{"compound": "4-atom Re cluster on θ-TaN(0001) with a full layer of NH in the sites of the next N", "system": "most stable horizontal arrangement", "method": "DFT-PBEsol", "remark": "a lower flat form between the capping groups may have been missed; an idealized termination", "shortest Re-Re internuclear distance in the cluster [Å]": 2.23, "closest contact with a surface H atom [Å]": 2.48, "Bader charge transfer from the cluster to the support (positive when the cluster loses electrons) [e]": -0.06, "net Hirshfeld spin moment of the cluster [μB]": 0.0, "E_adh (vs. isolated cluster at its as-adsorbed geometry, positive if bound) [eV]": 0.77}
{"compound": "Re_n (n = 6) on bare rutile-phase TiO2(110)", "system": "lowest-energy 3D or upright configuration", "method": "r2SCAN+rVV10", "remark": "depends on the slab's thickness", "shortest Re-Re internuclear distance in the cluster [Å]": 2.33, "closest contact with a surface O atom [Å]": 1.99, "Bader charge transfer from the cluster to the support (positive when the cluster loses electrons) [e]": 2.17, "net Hirshfeld spin moment of the cluster [μB]": 0.6, "E_adh (vs. isolated cluster at its as-adsorbed geometry, positive if bound) [eV]": 10.28}
{"compound": "cluster of 2 Re atoms on the clean β-Si3N4(0001) surface", "system": "most stable horizontal arrangement", "method": "r2SCAN+rVV10", "remark": "the flat form may be barely stable, or a saddle; the surface is metastable, as it has a lower form", "shortest Re-Re internuclear distance in the cluster [Å]": 2.26, "closest contact with a surface N atom [Å]": 1.90, "Bader charge transfer from the cluster to the support (positive when the cluster loses electrons) [e]": 0.76, "net Hirshfeld spin moment of the cluster [μB]": 0.6, "E_adh (vs. isolated cluster at its as-adsorbed geometry, positive if bound) [eV]": 8.70}
{"compound": "a 3-atom Re cluster on bare AlN(10-10)", "system": "lowest flat-lying form", "method": "r2SCAN+rVV10", "shortest Re-Re internuclear distance in the cluster [Å]": 2.29, "closest contact with a surface N atom [Å]": 1.95, "Bader charge transfer from the cluster to the support (positive when the cluster loses electrons) [e]": -0.37, "net Hirshfeld spin moment of the cluster [μB]": 1.1, "E_adh (vs. isolated cluster at its as-adsorbed geometry, positive if bound) [eV]": 7.60}